At the LAK on r2SCAN geometries level, an In atom (bonded to 6 O at 2.11 to 2.42 Å) in indium zinc oxide (amorphous, 5 In per 1 Zn) (defect-free, melt-quenched sample 4) (remark: such values missed their lab check, which had only other elements; a learned potential made the glass) shows a C_Q(¹¹⁵In) of 173 MHz.
According to a mean-field microkinetic model on optB88-vdW//rev-vdW-DF2 (worse than guessing on published processes), thermal Ir ALD on Ir(211) with CpIr(butadiene) as the precursor and O$_{2}$ as the co-reactant (doses: 10 Pa for 2 s then 100 Pa for 10 s, with 5 s purges) (remark: this model missed its lab check; every site acts as a step edge in the model; the precursor already loosens a ligand as it lands; the model has no sink for the precursor's carbon, so any that stays limits growth; crowding rests on a rough rule) has a lower limit of the ALD temperature window (scanned from 50 to 400 °C) of 200 °C.
At the hybrid DFT (HSE06) level, C on O's site next to Zr on Al's site in α-Al2O3 in R-3c (in its lowest form at each charge) (remark: the supercell may bias an open shell's anisotropy; not checked against measurements) shows a CTL (+1/0) referenced to the valence band edge, cell volume changed hydrostatically by -1.5% of 2.962 eV, a CTL (+1/0) referenced to the valence band edge, cell volume changed hydrostatically by +1.5% of 2.940 eV, a (+1/0) charge transition level above the VBM at -2% biaxial strain in the (001) plane of 2.829 eV, a (+1/0) charge transition level above the VBM at +2% biaxial strain in the (001) plane of 2.869 eV, an ε(+1/0) − E$_{VBM}$ for the lowest-energy orientation under [100] uniaxial stress at -1% strain of 2.933 eV and an ε(+1/0) − E$_{VBM}$ for the lowest-energy orientation under [100] uniaxial stress at +1% strain of 2.948 eV.
According to LC-ωPBE-D3(BJ)/SMD//B3LYP-D4, Si-Si scission by HF(aq) (Si model cluster: Si(OH)$_{3}$-SiF$_{3}$) (associative pathway, 3 additional explicit waters, etchant concentration 1 mol/L) (remark: this method missed its lab check) has a Gibbs free energy of activation ΔG‡ at 25 °C for the greatest climb from the reactants or any previously reached minimum of 53.4 kJ mol⁻¹ and a lg(k/s⁻¹) per bond from Eyring theory at 25 °C and c(etchant) = 1 mol/L of 3.4.
At the binary-encounter-Bethe (BEB) theory on G0W0 levels//ωB97X-D3(BJ) level, gaseous GeF2I2 (name: difluorodiiodogermane) (remark: this method missed its lab check) shows a σ$_{max}$ (total electron-impact ionization) of 14.6 Å².
According to DFT (r2SCAN), an O atom (bonded to 5 Zn; to 4 Zn without the defect; 3.56 Å from the defect) at an O vacancy (charge +2; the missing O was bonded to 4 Zn; nearest metals Zn at 2.3 Å, Zn at 2.4 Å, Zn at 2.6 Å, Zn at 3.3 Å and Zn at 3.4 Å) in gallium zinc oxide (amorphous, 1 Ga per 5 Zn) (remark: not checked against measurements; a learned potential made the glass; without the cell's charged background, about 0.2 eV higher per unit of positive charge; with the core hole its sign may differ) has an initial-state O 1s binding energy relative to the average for oxygen in the defect-free film of -0.42 eV and an initial-state O 1s core-level shift (CLS) from the same atom's binding energy in the pristine structure of 0.02 eV.
According to r2SCAN with HSE06 band edges, a silicon-on-selenium substitution in ordered Mg$_{0.125}$Zn$_{0.875}$Se in F$\bar{4}$3m (site 16e of an ordered alloy, 4 Zn neighbours, ⟨d⟩ = 2.47 Å) (remark: a charge may not be stable; an unsure finite-size correction; may be too deep; the host's gap may be too narrow) has a (4+/2+) charge transition level above the VBM of 0.29 eV and a (4+/2+) charge transition level below the CBM of 2.21 eV.
At the HSE06 on r2SCAN geometries level, an O atom (bonded to 3 Ga; 3.03 Å from the defect) at an O vacancy holding one H (charge +1; as H on metal; the missing O was bonded to 3 Ga; nearest metals Ga at 1.9 Å, Ga at 2.0 Å, Ga at 2.4 Å, Ga at 2.8 Å and Ga at 3.6 Å) in amorphous Ga2O3 (remark: such values missed their lab check; a learned potential made the glass) shows a ¹⁷O quadrupole coupling constant (C_Q) of 7.53 MHz.
According to DFT (r2SCAN), an O atom (bonded to 1 In, 1 Ga and 1 Zn; 3.41 Å from the defect) at an O vacancy holding two H (charge +2; as one H on metal and a hydroxyl; the missing O was bonded to 1 Ga and 2 Zn; nearest metals Ga at 1.9 Å, Zn at 2.0 Å, Zn at 2.5 Å, Ga at 3.3 Å and Zn at 3.4 Å) in amorphous phase of In-Ga-Zn-O with 1:1:2 cation stoichiometry (remark: not checked against measurements; a learned potential made the glass; without the cell's charged background, about 0.2 eV higher per unit of positive charge; with the core hole its sign may differ) has an initial-state O 1s binding energy relative to the average for oxygen in the defect-free film of 0.39 eV and an initial-state O 1s core-level shift (CLS) from the same atom's binding energy in the pristine structure of 0.17 eV.
According to transition-state theory on r2SCAN+rVV10, the reaction Ga-O + H2O → Ga-OH + H-O of one molecule with one Ga-O bond in glassy InGaZnO$_{4}$ (for one 1.91 Å Ga–O bond chosen for a low-energy transition state, attacked Ga bonded to 5 O, leaving O bonded to 2 Ga and 1 In at 104° and 105° to that bond) (remark: not checked against measurements; a learned potential made the glass; other bonds change too; the search is unsure in glasses with a metal; includes the molecule's move from another atom, where it may react more easily; a higher saddle may lie on the way; no tunnelling or back reaction) has a log10(k/s⁻¹) at 400 °C, with the molecule already next to the bond of 6.5 and a log10(k/s⁻¹) at 900 °C, with the molecule already next to the bond of 9.4.
At the rev-vdW-DF2//r2SCAN+rVV10 level, the etch step (*Ge)2(*GeH)Ge(OH) + HBr(g) → (*Ge)2(*GeH)GeBr + H2O(g) (HBr replacing OH) on Ge(100)-(2×1), with one OH and one H on each dimer, and every OH on the same side of the row (at the Ge that starts bonded to O at 1.80, Ge at 2.44, Ge at 2.45 and Ge at 2.52 Å, whose 1.80 Å bond breaks, 1.28 nm² cell) (remark: r2SCAN+rVV10 missed its lab check on barriers; a higher saddle may lie on the way; a proton is already shared or passed in the adsorbed state; the saddle covers only a later part of the step) shows an intrinsic activation barrier (referenced to the adsorbed reactants) of 0.14 eV.
At the r2SCAN-D4//PBE0-D3(BJ) level, the gas-phase reaction CH2CCHCHCHCCH → CH2CCCHCHCCH + H (remark: not checked against measurements) shows a ΔH$_{rxn}$ at 298 K of 326.4 kJ mol⁻¹.
According to PBEsol at r2SCAN's lattice, S on O's site next to Zr on Si's site in α-quartz SiO2 in P3221 (charge +3, C1 symmetry, local vibrational mode: the only one, mainly a stretch of O-S, in a phonon gap) (remark: its lab check passed, but had no case like this; may lie within the host's longitudinal optical band) has a harmonic wavenumber ν̃ of 867 cm-1.
At the HSE06 on r2SCAN geometries level, a Zn atom (with a share of the trapped electrons; neighbours O at 1.98, 2.01 and 2.03 Å; nearest metal In at 2.61 Å; 2.52 Å from the defect) at interstitial H (charge -1; as a hydroxyl; nearest metals Zn at 2.3 Å, In at 2.5 Å, Zn at 2.5 Å, Zn at 2.7 Å and In at 3.0 Å) in amorphous In-Zn oxide (In:Zn = 1:1) (remark: such values missed their lab check; a learned potential made the glass; it may ionize in a larger cell; metals trap two of the electrons, and in HSE06 such forms are almost never as stable as charge +1; includes a lasting rearrangement of the glass) shows a ⁶⁷Zn NMR quadrupolar coupling parameter C_Q of 13.5 MHz and an EFG tensor asymmetry of 0.69.
According to ωB97M-V//r2SCAN+rVV10, the ligand transfer F* + Sn(acac)2 → acac* + SnF(acac), which hands acac to a top Al atom (originally bonded to 5 F) on α-AlF3(11-20) (1.39 nm² cell) (remark: not checked against measurements) has an energy of the deepest well located, relative to the separated reactants of -3.99 eV and a ΔE$_{rxn}$ from the most strongly bound state found to the separated products of 2.26 eV.
At the TASK on r2SCAN geometries level, MgZnO2 (Pmc21) with Mo on 3.12% of the Mg sites (6.6×10²⁰ cm⁻³) (ordered alloy, periodic array of neutral dopants, at the undoped r2SCAN lattice, site symmetry 1, no spin-orbit coupling) (remark: not checked against measurements; another form is close in energy, and other methods may prefer it; dopant states pin the Fermi level, so the carrier count is an estimate) shows a Mo character of the CBM of 10 % and an E$_{c}$(minority spin) − E$_{c}$(majority spin) of 0.002 eV.
At the DFT (r2SCAN) level, a calcium-on-hafnium substitution next to a lithium interstitial defect in monoclinic HfO$_{2}$ in P2$_{1}$/c (net charge -1 e) shows an average partial charge from Bader analysis of 2 oxygen atoms 1.8 Å away from the defect center of -1.33 e, a Bader effective charge of an individual O atom at a distance of 2.0 Å from the defect center of -1.38 e, a Bader effective charge of an individual O atom at a distance of 2.4 Å from the defect center of -1.35 e, an average Bader charge of 2 O atoms 2.9 Å from the defect center (lower-valued of 2 types at that distance) of -1.35 e, a Bader charge of one O atom 2.9 Å from the defect center (higher value of the 2 types at that distance) of -1.29 e and a Bader effective charge of an individual Hf atom at a distance of 3.0 Å from the defect center of 2.64 e.
At the RPBE ΔSCF on r2SCAN+rVV10 geometries level, a C atom (bonded to 3 H and C) of intact adsorbed HNEtMe on Si-terminated bare CoSi$_{2}$(111) surface (outermost trilayer Si-Co-Si) (adsorbed at a surface density of 0.91 × 10¹⁴ per cm²) (remark: not checked against measurements; the hole is probably overscreened in this small cell) shows a core-level C 1s binding-energy shift (relative to C bonded to 3 H and C in gaseous HNEtMe, after adding the adsorbate-free surface's work function) of 0.24 eV.
At the DD-r2SCAN level, a vanadium-on-aluminum substitution in wurtzite AlN in P6$_{3}$mc (lowest-energy structure taken separately for each charge) (remark: not checked against measurements) shows a lowest eigenvalue of the elastic dipole tensor in charge state +2, with the Fermi level at the VBM (positive for lattice expansion) of -4.6 eV, a second-largest principal value of the elastic dipole tensor P$_{ij}$ at q = +2 with the Fermi level at the valence band edge (positive sign for expansion) of -4.6 eV and a highest elastic dipole principal value for the defect with charge +2, Fermi level at the top of the valence band (expansion positive) of 11.6 eV.
According to DFT (PBEsol), Co in P6$_{3}$/mmc ((11$\bar{2}$2)[$\bar{1}$$\bar{1}$23] shear loading, all other σ$_{ij}$ = 0) has a stiffness of the softest long-wavelength acoustic mode at a shear strain of 12.2% of 18.0 GPa.
At the rev-vdW-DF2//r2SCAN+rVV10 level, the etch step (*Si)2SiI2 + I(g) → (*Si)SiI3 + *Si• (I• breaking the Si-Si back bond; once the site has reacted with 1 HI) on Si(100)-(2×1) passivated with one H per dimer atom (two per dimer) (1.18 nm^2 surface supercell) (remark: not checked against measurements; without the halogen atom's spin-orbit coupling) shows an E$_{ads}$ before reaction (negative = bound) of -0.65 eV.
At the LAK on r2SCAN geometries level, an O atom (bonded to 1 In and 2 Ga; 2.13 Å from the defect) at interstitial H (charge -1; as a hydroxyl; nearest metals Ga at 2.6 Å, In at 2.7 Å, In at 2.9 Å, In at 2.9 Å and Ga at 2.9 Å) in indium gallium oxide (amorphous, 1 In per 1 Ga) (remark: such values missed their lab check; a learned potential made the glass; metals trap two of the electrons, and in HSE06 such forms are almost never as stable as charge +1) shows a ¹⁷O quadrupole coupling constant (C_Q) of 3.48 MHz.
At the DFT (r2SCAN) level, In on Zn's site next to interstitial H in wurtzite ZnO in P63mc (net spin 1 μB at charge +1 and 0 μB at charge 0, in a metastable form at charge 0) (remark: one charge is never the lowest (negative U); the pair isn't bound at some charges; one charge would lose its carrier to a band) shows a ΔQ (+1/0) of 3.24 amu^½ Å and a maximum displacement of any atom between the q = +1 and q = 0 geometries of 0.42 Å.
At the DD-r2SCAN level, a sulfur-on-arsenic substitution next to a hydrogen interstitial defect in cubic GaAs (total magnetic moment 0 μB for q = +2 and 1 μB for q = +1, metastable configuration at q = +2) (remark: one charge is never the lowest (negative U); the pair isn't bound at some charges; the carrier changes its orbital on the way; such barriers missed their lab check, and real ones can be far lower) shows a Marcus electron-capture barrier, q = +2 of 0.01 eV, a classical hole capture barrier at charge +1 from the configuration coordinate diagram of 0.04 eV and a Marcus activation energy for hole capture by the defect in charge state +1 of 0.02 eV.